DFT results

Ir8YLa3 [R3m], neutral Ir-site vacancy (V_{Ir}), Wyckoff position 3a at (0, 0, 0.81), Ir-rich limit
functional: DFT (r2SCAN)
E_f (unrelaxed): 2.15 eV
total moment difference (final − initial): 0.0 μB